DFT results

Formula & Space group & Functional & Remark & ΔH$_{mix}$ relative to BaPbHf$_2$O$_6$ (Fm$\bar{3}$m) and BaPbZr$_2$O$_6$ (Fm$\bar{3}$m) [meV/atom] \\
\hline
Ba$_2$Pb$_2$Hf$_3$ZrO$_{12}$ & No. 115 & SevenNet-l3i5 (machine-learned potential) & doubtful: the cell and its end members may not have kept one structure & -0.303 \\